Formula  Space group  Functional  E_f [eV atom⁻¹]
tetragonal IrNiCuAl3  #99  HSE06  -0.71
hexagonal RbAgTe  #187  PET-OMAD-S (machine-learned potential)  -0.58
rhombohedral Sr3Bi2O4Te2  #166  HSE06+D3(BJ)  -1.73
trigonal TiRuV2N4  #156  HSE06  -0.79
NaAsSe2  R-3m  HSE06  -0.52
Au2MgSiTe4  I-4  PBEsol  -0.17
tetragonal VPd2Zn  #123  HSE06  -0.45
hexagonal YAlSi  #189  r²SCAN  -0.60